Computed values

Within HSE06, a Mn-for-Ga substitution paired with a Ca-for-Ga substitution in GaN (gallium nitride) (charge 0, spin 3/2, about Cs symmetry, nucleus: Mn with 4 N at 1.77 to 1.93 Å, part of the defect and with the most spin) (remark: not checked against measurements) is found to have a quadrupole coupling eQVzz/h of ⁵⁵Mn of 73.5 MHz and a field-gradient asymmetry η of 0.88.

A Mn-for-Hf substitution in ordered Hf₀.₅Zr₀.₅O₂ (space group No. 7) (polar orthorhombic phase, Hf and Zr in alternate (001) planes, charge +1, spin 2, about C1 symmetry, nucleus: Mn with 6 O at 1.87 to 1.99 Å, part of the defect and with the most spin) was studied in r2SCAN on HSE06 geometries (remark: not checked against measurements; a state with opposed spins is lower; the ground state is unsure), where its quadrupole coupling eQVzz/h of ⁵⁵Mn equals -10.9 MHz.